When La2YLuO6 in P-6m2, no. 187 is calculated with LDA (remark: doubtful: it includes the strain energy of another functional's geometry), the mixing enthalpy with respect to P-6m2 LaYO3 and P-6m2 LaLuO3 is 2.012 meV atom⁻¹.